First-principles data

Crystal  Symmetry  Case  Functional  Remark  Result  measured
YCrO3  R-3c  -  PBE  -  a 5.470 Å; cell length c 12.83 Å; density ρ 5.662 g/cc; mean nearest-neighbor separation 2.024 Å  YCrO3 (Pnma): density = 5780 kg/m³
NaTlTe2  #119  -  r2SCAN  -  mean atomic volume 32.2 Å³/atom  -
P-gold monobromide  -  -2.4% biaxial strain in the (001) plane  LDA  -  calculated minimum direct energy gap 1.236 eV  -
CdHgTe2  #156  +0.5% biaxial strain in the (0001) plane  LDA  without LO-TO splitting  ω_max(Γ) 150 cm^-1  -
HfSSe  #160  -2.4% uniaxial strain along [1-100]  r2SCAN  -  calculated band gap Eg 0.54 eV  -
HfZr3O8  #38  -  PBE  doubtful: it includes the strain energy of another functional's geometry  E_f -3.44 eV/atom  -
SrCa2Pd3O6  #65  -  PBEsol  doubtful: it includes the strain energy of another functional's geometry  E_f -1.70 eV/atom  -
ZrAl2Sn  Pmm2  -  MS2  -  near-Fermi-level density of states (DOS, window half-width ≈ 0.2 eV) 0.406 states/eV per atom  -
Li2TaNbO6  C2  +1.5% biaxial strain in the (001) plane  HSE06@PBE  -  calculated minimum direct energy gap 5.821 eV  -
BaZnAsF  P4/nmm  -0.8% uniaxial strain along [100]  PBEsol  -  mean atomic volume 20.6 Å³/atom  -
InGa3Se4  P3m1  +0.75% uniaxial strain along [11-20]  PET-OMat-S+D3(BJ) (machine-learned potential)  -  mean atomic volume 25.7 Å³/atom  -
VRh2O6  #136  -  PBE+U  -  a 4.533 Å; cell length c 9.237 Å  -